DFT results

Task: estimate the DD-r2SCANH with spin-orbit coupling result for Al2GeSe (I-42d).
Answer: calculated energy band gap 1.99 eV